Simulation summary

When the aluminum silicide Al3Si (Pm-3m, no. 221) is calculated with r²SCAN+rVV10, quasi-harmonic to first order, the r2SCAN thermal pressure coefficient at 300 K is 5.93 MPa/K, the thermodynamic Gruneisen parameter γ_th at T = 300 K from the r2SCAN meta-GGA is 2.39 and the mean linear thermal expansion coefficient at 300 K from r2SCAN is 23.1 ×10⁻⁶ K⁻¹.